DFT results

DFT-LDA predicts that Ti<sub>3</sub>Zn<sub>2</sub>CuGa<sub>6</sub> (C2/m, monoclinic) (remark: doubtful: it includes the strain energy of another functional's geometry) has an energy of mixing from TiZnGa2 and TiCuGa2 in the P4/mmm structure of -9.536 meV/atom.